Within r2SCAN, CoCu3Al6 in P3m1 is found to have a mean atomic volume of 14 Å³ per atom.

CaMoSe4 in I41/a was studied in PET-MAD-S 1.6 (machine-learned potential) (remark: without LO-TO splitting), where its highest phonon wavenumber at q = 0 (without LO–TO splitting) equals 346 cm-1.

Pt4AuNi5 in P4/mmm (FM state) was studied in optB86b-vdW, where its electronic density of states near the Fermi level (within about 0.4 eV) equals 1.465 states/eV per atom, its spin polarization near EF equals -33.63 % and its maximum atom-resolved spin moment equals 0.693 Bohr magnetons.

Within PET-OMat-S (machine-learned potential), Y8C2BiPb3 in Amm2 is found to have an E_f of -0.6 eV atom⁻¹.